First-principles data

free-standing (101) slab of polar orthorhombic (Pca21) ZrO$_2$ with 8 cation layers, polar axis [001], (1×2) surface cell of 74 Å² with 3 × (OH⁻ adsorbed on the P+ surface, H⁺ on the P− surface); r²SCAN on r²SCAN+rVV10 geometries (remark: not checked against measurements; includes the effect of the field from its faces' net charge; the bare film is only metastable); reaction energy relative to the bare film per pair of charges added to the surfaces, with uptake of H$_2$O (negative if favorable) -2.565 eV
Nb segregant at the Ta-terminated Cu(111)/WC-type TaN(0001) coincidence interface, one solute atom per 0.66 nm², with TaN strained -0.6% and -0.6% to fit a 4:3 surface-cell match at 30° rotation; r2SCAN (remark: this method missed its lab check; an idealized interface, with no sites tried inside the TaN; the host has moments that may be an artifact; the conductor would break within itself first); solute-induced change in the work of separation per solute atom in the Rice-Wang model, solute on the Cu side after fracture (negative = embrittling) 0.71 eV; work of separation with solute minus that without, per area (solute on the Cu side of the fracture) 0.17 J/m2
bond-breaking step CH$_3$CH$_2$I* → CH$_3$CHI* + H* on fluorine-precovered ruthenium (0001), 11.8 F nm⁻², cell cross-section 1.02 nm^2; RPBE//rev-vdW-DF2 (remark: the barrier may be far too high, as the path may not begin at the reactant's lowest pose; the clean surface's value is doubtful); ΔE$_{TS}$ relative to the clean surface (gas-phase reference for both) 2.34 eV
a single Ti adatom on monolayer MoS2 under 3% of biaxial tension; r²SCAN+rVV10 (remark: functionals disagree on its spin); shortest adatom–S bond length at the global-minimum site 2.35 Å; adsorption height at the most stable site, measured from the clean surface's topmost atom 1.40 Å; q$_{Bader}$ at the most stable adsorption site 1.25 e; abs(m$_s$) of the adatom from Hirshfeld partitioning, lowest-energy adsorption site 2.00 μ_B